Relaxed structures from a DFT study of interstitial He at the ⟨100⟩ edge dislocation in Ta (Im-3m)

They can include metastable forms and reference structures, such as a clean host or a free molecule. Learned potentials proposed many of the starting structures, and made any amorphous part.

The defect in the perfect supercell (HeTa252), relaxed in PBEsol with the first 40 atoms held:
253
Lattice="22.9729 0 0 11.4865 20.8855 0 0 0 9.2825" pbc="T T T"
Ta 11.487 2.321 0
Ta 11.487 6.962 0
Ta 9.846 9.283 0
Ta 13.127 9.283 0
Ta 8.205 11.603 0
Ta 14.768 11.603 0
Ta 19.691 13.924 0
Ta 22.973 13.924 0
Ta 26.255 13.924 0
Ta 21.332 16.244 0
Ta 24.614 16.244 0
Ta 22.973 18.565 0
Ta 11.487 0 2.321
Ta 11.487 4.641 2.321
Ta 11.487 9.283 2.321
Ta 6.564 11.603 2.321
Ta 16.409 11.603 2.321
Ta 21.332 13.924 2.321
Ta 24.614 13.924 2.321
Ta 22.973 16.244 2.321
Ta 11.487 2.321 4.641
Ta 11.487 6.962 4.641
Ta 9.846 9.283 4.641
Ta 13.127 9.283 4.641
Ta 8.205 11.603 4.641
Ta 14.768 11.603 4.641
Ta 19.691 13.924 4.641
Ta 22.973 13.924 4.641
Ta 26.255 13.924 4.641
Ta 21.332 16.244 4.641
Ta 24.614 16.244 4.641
Ta 22.973 18.565 4.641
Ta 11.487 0 6.962
Ta 11.487 4.641 6.962
Ta 11.487 9.283 6.962
Ta 6.564 11.603 6.962
Ta 16.409 11.603 6.962
Ta 21.332 13.924 6.962
Ta 24.614 13.924 6.962
Ta 22.973 16.244 6.962
Ta 6.568 -0.001 0.001
Ta 9.847 0 0
Ta 13.127 0 0
Ta 16.405 -0.002 -0.001
Ta 8.204 2.319 0.001
Ta 14.77 2.32 0
Ta 6.573 4.643 -0.001
Ta 9.848 4.641 0
Ta 13.126 4.641 0
Ta 8.209 6.964 0
Ta 14.765 6.965 0
Ta 6.566 9.285 -0.001
Ta 16.407 9.285 0
Ta 11.487 11.601 0.001
Ta 18.05 11.604 0
Ta 27.896 11.603 0
Ta 9.845 13.918 0.002
Ta 13.129 13.918 0.002
Ta 16.412 13.922 0.001
Ta 29.534 13.922 0.002
Ta 11.487 16.224 0.005
Ta 14.772 16.238 0.003
Ta 18.054 16.243 0.002
Ta 27.894 16.244 0.002
Ta 31.173 16.238 0.004
Ta 13.139 18.529 0.005
Ta 32.808 18.529 0.005
Ta 16.413 18.567 0.004
Ta 19.693 18.565 0.001
Ta 26.254 18.565 0
Ta 29.533 18.567 0.003
Ta 14.775 20.879 0.008
Ta 31.169 20.88 0.004
He 22.968 1.74 0.581
Ta 4.924 -0.001 2.324
Ta 8.206 -0.001 2.322
Ta 14.768 -0.002 2.321
Ta 18.05 0 2.322
Ta 3.29 2.321 2.327
Ta 6.569 2.321 2.321
Ta 9.846 2.32 2.321
Ta 13.128 2.32 2.321
Ta 16.405 2.32 2.321
Ta 19.687 2.319 2.323
Ta 4.93 4.643 2.321
Ta 8.209 4.643 2.322
Ta 14.765 4.642 2.321
Ta 18.045 4.641 2.319
Ta 21.329 4.652 2.317
Ta 24.617 4.651 2.32
Ta 6.568 6.964 2.32
Ta 9.848 6.963 2.321
Ta 13.125 6.964 2.32
Ta 16.405 6.964 2.32
Ta 19.691 6.963 2.32
Ta 22.973 6.966 2.317
Ta 26.256 6.964 2.321
Ta 8.205 9.283 2.32
Ta 14.768 9.283 2.32
Ta 18.048 9.284 2.32
Ta 21.332 9.285 2.317
Ta 24.615 9.285 2.317
Ta 27.898 9.284 2.319
Ta 9.845 11.601 2.322
Ta 13.128 11.601 2.322
Ta 19.69 11.604 2.32
Ta 22.973 11.604 2.32
Ta 26.256 11.604 2.32
Ta 8.203 13.921 2.323
Ta 11.487 13.917 2.323
Ta 14.771 13.921 2.322
Ta 18.051 13.924 2.321
Ta 27.895 13.923 2.321
Ta 9.845 16.237 2.329
Ta 13.129 16.236 2.329
Ta 16.413 16.243 2.324
Ta 19.693 16.244 2.32
Ta 26.253 16.243 2.321
Ta 29.534 16.242 2.325
Ta 11.487 18.551 2.334
Ta 14.775 18.56 2.331
Ta 18.053 18.565 2.323
Ta 21.333 18.565 2.321
Ta 24.613 18.565 2.32
Ta 27.894 18.564 2.322
Ta 31.171 18.56 2.332
Ta 13.137 20.864 2.348
Ta 32.809 20.862 2.345
Ta 22.973 2.359 2.479
Ta 9.846 0 4.641
Ta 13.127 -0.001 4.641
Ta 4.929 2.322 4.635
Ta 8.206 2.321 4.64
Ta 14.768 2.321 4.639
Ta 18.046 2.322 4.634
Ta 6.571 4.647 4.64
Ta 9.848 4.641 4.641
Ta 13.125 4.641 4.641
Ta 16.403 4.646 4.638
Ta 22.973 4.647 4.641
Ta 3.286 4.653 4.636
Ta 19.688 4.653 4.635
Ta 4.929 6.967 4.638
Ta 8.209 6.964 4.64
Ta 14.764 6.964 4.639
Ta 18.044 6.967 4.637
Ta 21.33 6.97 4.638
Ta 24.617 6.97 4.64
Ta 6.566 9.286 4.64
Ta 16.407 9.286 4.64
Ta 19.689 9.284 4.639
Ta 22.973 9.287 4.637
Ta 26.257 9.285 4.638
Ta 11.487 11.601 4.642
Ta 18.05 11.603 4.64
Ta 21.331 11.606 4.639
Ta 24.614 11.605 4.64
Ta 27.895 11.604 4.64
Ta 9.845 13.921 4.643
Ta 13.129 13.922 4.643
Ta 16.412 13.922 4.642
Ta 29.534 13.921 4.643
Ta 11.487 16.241 4.647
Ta 14.775 16.239 4.646
Ta 18.053 16.243 4.643
Ta 27.893 16.242 4.643
Ta 31.173 16.238 4.646
Ta 16.415 18.561 4.646
Ta 19.694 18.565 4.642
Ta 26.253 18.564 4.641
Ta 29.532 18.56 4.646
Ta 18.053 20.882 4.643
Ta 27.894 20.882 4.64
Ta 31.174 20.875 4.649
Ta 1.649 2.323 4.668
Ta 21.324 2.323 4.668
Ta 13.134 18.553 4.651
Ta 32.812 18.552 4.651
Ta 11.485 20.876 4.659
Ta 14.773 20.876 4.652
Ta 3.308 2.332 6.944
Ta 19.662 2.331 6.941
Ta 8.208 -0.002 6.962
Ta 14.766 -0.002 6.961
Ta 6.571 2.322 6.962
Ta 9.846 2.32 6.962
Ta 13.128 2.32 6.962
Ta 16.402 2.321 6.96
Ta 22.975 2.336 6.954
Ta 8.211 4.644 6.961
Ta 14.762 4.643 6.96
Ta 4.939 4.653 6.952
Ta 18.034 4.652 6.951
Ta 21.329 4.658 6.955
Ta 24.618 4.658 6.955
Ta 6.57 6.966 6.959
Ta 9.848 6.963 6.962
Ta 13.126 6.963 6.962
Ta 16.404 6.966 6.959
Ta 19.687 6.972 6.955
Ta 22.973 6.976 6.953
Ta 26.259 6.971 6.957
Ta 8.207 9.284 6.962
Ta 14.767 9.284 6.962
Ta 18.047 9.286 6.961
Ta 21.331 9.289 6.958
Ta 24.614 9.289 6.958
Ta 27.898 9.287 6.96
Ta 9.846 11.601 6.962
Ta 13.128 11.601 6.961
Ta 19.69 11.605 6.961
Ta 22.973 11.607 6.96
Ta 26.255 11.606 6.961
Ta 8.203 13.92 6.964
Ta 11.487 13.915 6.963
Ta 14.771 13.921 6.964
Ta 18.052 13.923 6.963
Ta 27.895 13.924 6.963
Ta 9.844 16.235 6.963
Ta 13.129 16.235 6.962
Ta 16.415 16.242 6.964
Ta 19.693 16.243 6.963
Ta 26.253 16.244 6.963
Ta 29.532 16.241 6.965
Ta 11.488 18.55 6.97
Ta 14.773 18.56 6.966
Ta 18.055 18.564 6.963
Ta 21.334 18.565 6.962
Ta 24.613 18.565 6.962
Ta 27.892 18.563 6.962
Ta 31.173 18.559 6.963
Ta 13.13 20.88 6.964
Ta 16.415 20.881 6.966
Ta 29.53 20.879 6.964
Ta 32.816 20.878 6.966
Ta 1.78 2.381 9.229
Ta 21.193 2.383 9.224
Ta 4.932 2.327 9.278
Ta 18.041 2.327 9.276
Ta 16.401 4.643 9.28
Ta 3.309 4.665 9.272
Ta 19.665 4.667 9.27
Ta 22.973 4.672 9.271
Ta 4.928 6.968 9.28
Ta 18.045 6.968 9.281
Ta 21.332 6.974 9.276
Ta 24.614 6.974 9.278
Ta 19.69 9.287 9.28
Ta 22.972 9.288 9.281
Ta 26.257 9.287 9.28
Ta 21.332 11.605 9.281
Ta 24.614 11.605 9.281
Ta 11.487 20.724 9.255

The defect in the perfect supercell (HeTa252), relaxed in PBEsol with the first 40 atoms held:
253
Lattice="22.9729 0 0 11.4865 20.8855 0 0 0 9.2825" pbc="T T T"
Ta 13.127 0 0
Ta 13.127 4.641 0
Ta 13.127 9.283 0
Ta 8.205 11.603 0
Ta 18.05 11.603 0
Ta 22.973 13.924 0
Ta 26.255 13.924 0
Ta 24.614 16.244 0
Ta 13.127 2.321 2.321
Ta 13.127 6.962 2.321
Ta 11.487 9.283 2.321
Ta 14.768 9.283 2.321
Ta 9.846 11.603 2.321
Ta 16.409 11.603 2.321
Ta 21.332 13.924 2.321
Ta 24.614 13.924 2.321
Ta 27.896 13.924 2.321
Ta 22.973 16.244 2.321
Ta 26.255 16.244 2.321
Ta 24.614 18.565 2.321
Ta 13.127 0 4.641
Ta 13.127 4.641 4.641
Ta 13.127 9.283 4.641
Ta 8.205 11.603 4.641
Ta 18.05 11.603 4.641
Ta 22.973 13.924 4.641
Ta 26.255 13.924 4.641
Ta 24.614 16.244 4.641
Ta 13.127 2.321 6.962
Ta 13.127 6.962 6.962
Ta 11.487 9.283 6.962
Ta 14.768 9.283 6.962
Ta 9.846 11.603 6.962
Ta 16.409 11.603 6.962
Ta 21.332 13.924 6.962
Ta 24.614 13.924 6.962
Ta 27.896 13.924 6.962
Ta 22.973 16.244 6.962
Ta 26.255 16.244 6.962
Ta 24.614 18.565 6.962
Ta 6.563 0 0
Ta 9.846 -0.001 0
Ta 16.408 0 -0.001
Ta 4.928 2.319 -0.001
Ta 8.209 2.321 0
Ta 11.486 2.32 0
Ta 14.768 2.32 -0.001
Ta 18.045 2.321 -0.001
Ta 6.569 4.642 0
Ta 9.85 4.643 0
Ta 16.405 4.642 -0.001
Ta 19.684 4.643 0
Ta 3.284 4.652 0.002
Ta 22.97 4.652 0.001
Ta 8.209 6.964 0.001
Ta 11.488 6.964 0.001
Ta 14.766 6.963 0.001
Ta 18.046 6.965 0.001
Ta 21.331 6.963 -0.001
Ta 24.613 6.966 0.003
Ta 6.566 9.284 0.001
Ta 9.847 9.283 0.001
Ta 16.408 9.283 0.002
Ta 19.689 9.284 0.001
Ta 22.972 9.286 0.002
Ta 26.255 9.285 0.003
Ta 11.486 11.601 0
Ta 14.769 11.601 -0.001
Ta 21.331 11.604 0.001
Ta 24.614 11.604 0
Ta 27.896 11.604 0.001
Ta 9.843 13.921 0
Ta 16.411 13.921 -0.001
Ta 19.693 13.923 0
Ta 29.536 13.924 0
Ta 21.334 16.243 0.001
Ta 27.894 16.244 0
Ta 19.694 18.564 -0.001
Ta 22.974 18.565 0.001
Ta 26.254 18.565 0
He 1.637 1.737 1.739
Ta 8.208 -0.002 2.322
Ta 11.488 0 2.321
Ta 14.767 0 2.321
Ta 18.046 -0.002 2.321
Ta 6.574 2.327 2.327
Ta 9.844 2.319 2.321
Ta 16.41 2.32 2.32
Ta 19.682 2.327 2.325
Ta 8.213 4.643 2.322
Ta 11.488 4.641 2.321
Ta 14.767 4.641 2.321
Ta 18.041 4.643 2.322
Ta 4.949 4.666 2.333
Ta 21.307 4.667 2.33
Ta 24.613 4.672 2.331
Ta 6.569 6.968 2.322
Ta 9.848 6.964 2.321
Ta 16.405 6.964 2.321
Ta 19.685 6.968 2.321
Ta 22.973 6.975 2.325
Ta 26.254 6.974 2.325
Ta 8.207 9.284 2.321
Ta 18.048 9.284 2.321
Ta 21.331 9.287 2.321
Ta 24.613 9.288 2.322
Ta 27.897 9.287 2.321
Ta 6.564 11.603 2.321
Ta 13.128 11.601 2.321
Ta 19.69 11.604 2.321
Ta 22.973 11.606 2.322
Ta 26.255 11.605 2.321
Ta 8.202 13.922 2.32
Ta 11.486 13.918 2.32
Ta 14.769 13.918 2.32
Ta 18.053 13.922 2.32
Ta 9.841 16.237 2.32
Ta 13.128 16.223 2.318
Ta 16.413 16.238 2.319
Ta 19.694 16.243 2.32
Ta 29.535 16.243 2.32
Ta 11.476 18.529 2.316
Ta 14.779 18.53 2.317
Ta 18.054 18.567 2.319
Ta 21.334 18.565 2.321
Ta 27.894 18.565 2.321
Ta 31.174 18.567 2.319
Ta 16.417 20.88 2.317
Ta 32.811 20.88 2.315
Ta 3.421 2.381 2.377
Ta 22.834 2.382 2.375
Ta 13.128 20.723 2.352
Ta 9.849 -0.002 4.642
Ta 1.64 2.335 4.649
Ta 8.212 2.321 4.643
Ta 11.486 2.32 4.641
Ta 14.768 2.32 4.641
Ta 18.043 2.321 4.641
Ta 9.852 4.643 4.644
Ta 16.403 4.643 4.643
Ta 3.286 4.658 4.648
Ta 19.676 4.653 4.65
Ta 22.968 4.657 4.647
Ta 4.927 6.971 4.647
Ta 8.211 6.966 4.644
Ta 11.488 6.963 4.642
Ta 14.765 6.963 4.641
Ta 18.044 6.966 4.643
Ta 21.328 6.972 4.646
Ta 24.613 6.975 4.649
Ta 6.566 9.286 4.642
Ta 9.847 9.284 4.642
Ta 16.408 9.284 4.642
Ta 19.688 9.286 4.642
Ta 22.973 9.289 4.644
Ta 26.255 9.289 4.644
Ta 11.486 11.601 4.642
Ta 14.769 11.601 4.643
Ta 21.331 11.605 4.642
Ta 24.614 11.608 4.642
Ta 27.896 11.605 4.642
Ta 9.844 13.921 4.641
Ta 13.128 13.916 4.642
Ta 16.412 13.921 4.64
Ta 19.692 13.924 4.64
Ta 29.535 13.923 4.641
Ta 11.485 16.236 4.643
Ta 14.77 16.235 4.643
Ta 18.055 16.241 4.64
Ta 21.334 16.244 4.641
Ta 27.894 16.243 4.641
Ta 31.173 16.241 4.64
Ta 13.128 18.55 4.635
Ta 16.414 18.559 4.641
Ta 19.695 18.564 4.642
Ta 22.974 18.564 4.641
Ta 26.254 18.565 4.641
Ta 29.532 18.563 4.642
Ta 32.814 18.56 4.64
Ta 11.485 20.879 4.638
Ta 14.771 20.878 4.642
Ta 18.056 20.88 4.641
Ta 27.892 20.883 4.642
Ta 31.172 20.88 4.638
Ta 4.951 2.332 4.661
Ta 21.305 2.332 4.66
Ta 6.58 4.653 4.653
Ta 3.29 2.323 6.937
Ta 22.966 2.324 6.936
Ta 13.127 20.876 6.945
Ta 11.487 -0.001 6.963
Ta 14.768 0 6.963
Ta 6.568 2.321 6.97
Ta 9.847 2.321 6.964
Ta 16.409 2.321 6.963
Ta 19.686 2.322 6.968
Ta 8.211 4.646 6.965
Ta 11.488 4.641 6.962
Ta 14.766 4.642 6.963
Ta 18.044 4.646 6.963
Ta 24.613 4.647 6.961
Ta 4.926 4.653 6.967
Ta 21.328 4.653 6.966
Ta 6.57 6.967 6.965
Ta 9.849 6.965 6.964
Ta 16.405 6.964 6.963
Ta 19.684 6.968 6.964
Ta 22.97 6.971 6.963
Ta 26.257 6.97 6.963
Ta 8.207 9.286 6.963
Ta 18.047 9.285 6.964
Ta 21.329 9.284 6.963
Ta 24.614 9.287 6.965
Ta 27.897 9.284 6.964
Ta 6.564 11.603 6.962
Ta 13.128 11.601 6.962
Ta 19.691 11.604 6.963
Ta 22.972 11.606 6.963
Ta 26.255 11.605 6.963
Ta 8.202 13.921 6.962
Ta 11.486 13.922 6.961
Ta 14.77 13.922 6.962
Ta 18.052 13.922 6.962
Ta 9.84 16.239 6.96
Ta 13.128 16.242 6.958
Ta 16.415 16.239 6.959
Ta 19.694 16.242 6.961
Ta 29.534 16.242 6.961
Ta 11.479 18.552 6.954
Ta 14.775 18.554 6.956
Ta 18.055 18.56 6.961
Ta 21.335 18.564 6.963
Ta 27.893 18.564 6.962
Ta 31.172 18.561 6.959
Ta 16.412 20.875 6.956
Ta 19.693 20.882 6.963
Ta 29.535 20.882 6.961
Ta 32.814 20.875 6.953
Ta 1.641 2.363 9.127
Ta 19.69 -0.001 9.281
Ta 21.324 2.319 9.277
Ta 4.923 6.964 9.281
Ta 13.128 13.917 9.281
Ta 11.485 16.236 9.276
Ta 14.769 16.237 9.276
Ta 18.053 16.243 9.28
Ta 31.174 16.242 9.28
Ta 13.127 18.55 9.271
Ta 16.415 18.56 9.275
Ta 29.534 18.565 9.281
Ta 32.812 18.559 9.272
Ta 11.475 20.863 9.258
Ta 14.777 20.864 9.259
